First-principles data

At the r2SCAN-L level, K2BaIrO5 (Immm, no. 71) (P = 6 GPa) shows a theoretical energy band gap of 0.00 eV. According to HSE06, Sc2RePt3Si4 (P-4m2, no. 115) has a theoretical energy band gap of 0.00 eV.